BaAu₂Ge₂ (space group #129)
functional: r2SCAN
G: 31.0 GPa
modulus of elasticity: 81.7 GPa
Poisson's ratio: 0.32
calculated density: 9.88 g/cc
bulk modulus (K): 74.3 GPa
universal anisotropic index: 0.23

CaEu₂AsBr₃ (space group #123)
functional: r2SCAN+rVV10
occupation n_4p per As atom: 4.3
EF-referenced center of mass of the occupied As 4p partial DOS: -2.36 eV
occupation n_4p per Br atom: 5.4
EF-referenced center of mass of the occupied Br 4p partial DOS: -5.48 eV

C₁₆H₁₀BrNO₂ (space group #2)
functional: r2SCAN+rVV10 shifted to the HSE06 gap
refractive index in the long-wavelength limit: 1.84
clamped-ion dielectric permittivity ε(∞): 3.39
optical constant n at 589 nm: 1.91
double refraction at long wavelengths: 0.159
optical birefringence at 589 nm: 0.178
Abbe no.: 17

NaI₂ (space group #15)
functional: r2SCAN+rVV10
formation energy per atom: -0.90 eV/atom

Sr₂ZnGa₃ (space group #8)
functional: r2SCAN
compression modulus: 46 GPa

MgAu₂Zn₄ (space group #136)
functional: r2SCAN
formation energy per atom: -0.26 eV/atom

Sr10Cu5W4MoO30 (space group I4/m)
functional: HSE06
computed Eg: 3.14 eV

RhIr₂ (space group #164)
functional: r2SCAN
mean Bader basin volume V_Bader of Rh: 13.3 Å³
mean Bader basin volume V_Bader of Ir: 14.4 Å³

KCrOsO₆ (space group #149)
functional: r2SCAN shifted to the HSE06 gap
ordinary index no at 589 nm (E ⊥ c): 3.42
refractive index along the c axis at 589 nm: 2.25

TiNi₄Pt₃ (space group #139)
functional: r2SCAN
unscreened intraband plasma energy: 3.64 eV
lowest unscreened intraband plasma energy over electric-field directions: 2.61 eV
ħω of the lowest plasmon: 22.79 eV
Q_LSP (−ε′/ε″) at 633 nm: 0.33
fraction of incident sunlight absorbed by an opaque specimen: 30 %
daylight transmission at 10 nm thickness: 14 %

Ba₄PaIr₃O₁₂ (space group #166)
functional: r2SCAN
m*_DOS (electrons): 5.6 m₀
conduction-band effective DOS at 300 K: 3.4e+20 cm^-3
energy separation between the two lowest conduction bands: 1.06 eV
hole effective mass: 2.1 m₀
density of states effective mass of holes: 4.0 m₀
300 K effective density of valence-band states NV: 2e+20 cm^-3

CrRhGeO₆ (space group #102)
functional: r2SCAN+U
bulk-to-shear modulus ratio: 2.05
longitudinal sound velocity: 8.18 km s⁻¹
transverse acoustic velocity: 4.45 km s⁻¹
mean sound velocity vm: 4.96 km s⁻¹
TD: 691 K
κL,min: 2.1 W/(m·K)